DFT results

crystal & symmetry & functional & result \\
\hline
triclinic C18H18N4O10S2 & P-1, No. 2 & hybrid DFT (HSE06) & calculated band gap 3.43 eV \\
orthorhombic Pt3RhNb12 & Pmmm, No. 47 & DFT (r2SCAN) & resistivity times mean free path along worst axis 21.0 ×10⁻¹⁶ Ω m² \\
monoclinic Li2Na3IO6 & C2/m, No. 12 & r2SCAN shifted to the HSE06 gap & onset of direct absorption at 1 per μm 4.98 eV; calculated onset above band gap 0.76 eV; onset of direct absorption at 10 per μm 5.53 eV; direct absorption at 589 nm 0.00 per μm; efficiency of an ideal solar cell 0.5 μm thick by direct absorption 0.0 % \\
Ba3Pt2Sn4 & C2/m & DFT (r2SCAN) & resistivity times mean free path along worst axis 181 ×10⁻¹⁶ Ω m² \\
AuSn3 & I-42m & DFT (r2SCAN) & interband ε2 (3 eV) 11; interband ε2 (5 eV) 3.6 \\
monoclinic C8HN4O2Rb & P21/c, No. 14 & r2SCAN+rVV10 & electron mass (at 2° from a) 2.2 m_e; electron mass (at 2° from the normal to the ab plane) 8.9 m_e; electron mass (along b) 21 m_e \\
orthorhombic HfP2S6 & Fdd2, No. 43 & hybrid DFT (HSE06) & calculated least direct gap 3.36 eV; calculated band gap with spin-orbit coupling 3.24 eV; calculated least direct gap with spin-orbit coupling 3.32 eV \\
tetragonal MoTiBa2O6 & I4/mmm, No. 139 & r2SCAN+U & electron density of states mass 1.6 m_e; effective density of conduction states at 300 K 5e+19 per cm³; distance to the next conduction band of its spin 0.65 eV; hole mass 4.0 m_e; hole density of states mass 10 m_e; effective density of valence states at 300 K 8.1e+20 per cm³ \\
monoclinic Zn3AsI3 & Pm, No. 6 & r2SCAN+rVV10 shifted to the HSE06 gap & refractive index at 589 nm (at 25° from a) 2.52; refractive index at 589 nm (at 25° from c) 2.54; refractive index at 589 nm (along b) 2.55 \\
rhombohedral GaZn12Au6 & R-3, No. 148 & DFT (r2SCAN) & plasma frequency 4.95 eV; rms Fermi velocity 8.21 ×10⁵ m/s; resistivity times mean free path 17.6 ×10⁻¹⁶ Ω m²; lowest plasma frequency 4.54 eV; highest plasma frequency 5.67 eV; resistivity times mean free path along best axis 14.2 ×10⁻¹⁶ Ω m² \\
La6NiSb2 & P-62m & r2SCAN+rVV10 & shear modulus 21.2 GPa; Young's modulus 55.0 GPa; Poisson ratio 0.30; density 6.83 g/cm³; hydrostatic bulk modulus 45.4 GPa; universal anisotropy index 0.22 \\
trigonal IrPdFeO6 & P-31c, No. 163 & r2SCAN+U & nearest neighbours (Ir–O) 1.94 Å; nearest neighbours (Fe–O) 1.96 Å; nearest neighbours (Pd–O) 2.06 Å \\
triclinic C5H8NO8PSr2 & P-1, No. 2 & r2SCAN+rVV10 & hole mass (at 5° from the normal to the ab plane) 12 m_e; hole mass (at 15° from [110]) 19 m_e \\
orthorhombic RhY4Se3 & Cmmm, No. 65 & DFT (r2SCAN) & electrons per atom (filled shells, Y 4d) 2.0; band centre from the Fermi level (filled shells, Y 4d) -3.07 eV; electrons per atom (filled shells, Rh 4d) 8.4; band centre from the Fermi level (filled shells, Rh 4d) -2.57 eV; electrons per atom (filled shells, Se 4p) 4.7; band centre from the Fermi level (filled shells, Se 4p) -4.66 eV \\
tetragonal AgCu3 & P4/mmm, No. 123 & DFT (r2SCAN) & elastic constant (C11) 202 GPa; elastic constant (C12) 96.1 GPa; elastic constant (C13) 131 GPa; elastic constant (C33) 156 GPa; elastic constant (C44) 74.1 GPa; elastic constant (C66) 44.9 GPa \\
triclinic C18H38FeN14Ni & P-1, No. 2 & r2SCAN+rVV10 & mean Bader basin volume (Ni) 9.4 Å³; mean Bader basin volume (Fe) 7.8 Å³; mean Bader basin volume (C) 8.5 Å³; mean Bader basin volume (N) 15.7 Å³; mean Bader basin volume (H) 5.0 Å³ \\
Zr2CuSi & P21/m & DFT (r2SCAN) & mean Bader basin volume (Zr) 15.6 Å³; mean Bader basin volume (Cu) 18.7 Å³; mean Bader basin volume (Si) 21.7 Å³ \\
monoclinic DyTb2Na3Te6 & C2/m, No. 12 & r2SCAN+rVV10 & hole mass (along b) 0.37 m_e; hole mass (along a) 0.37 m_e; hole mass (normal to the ab plane) 2.3 m_e \\
trigonal MoNaTeO6 & P-31c, No. 163 & DFT (r2SCAN) & electron density of states mass 6.8 m_e; effective density of conduction states at 300 K 4.5e+20 per cm³; distance to the next conduction band of its spin 0.01 eV; hole mass 2.6 m_e; hole density of states mass 5.2 m_e; effective density of valence states at 300 K 3e+20 per cm³ \\
La8RhAg2 & C2/m & DFT (r2SCAN) & states at the Fermi level 1.10 per eV per atom \\
tetragonal AgNi9Fe2 & P4/mmm, No. 123 & DFT (r2SCAN) & field gradient Vzz (Fe) -0.32 ×10²¹ V/m²; field gradient's asymmetry (Fe) 0.00 \\
cubic Np3MnK4O12 & Im-3m, No. 229 & r2SCAN+U & field gradient Vzz (K) -0.166 ×10²¹ V/m²; field gradient's asymmetry (K) 0.00; quadrupole coupling size (K) 0.243 MHz; highest NQR line (K) 0.121 MHz; field gradient Vzz (Mn) 0.00 ×10²¹ V/m² \\
tetragonal Ag4MgY5 & P4/mmm, No. 123 & DFT (r2SCAN) & bulk modulus 63 GPa \\
orthorhombic Cu3TaPo2Se2 & Cmm2, No. 35 & r2SCAN + SOC & r2SCAN gap with the coupling 0.84 eV \\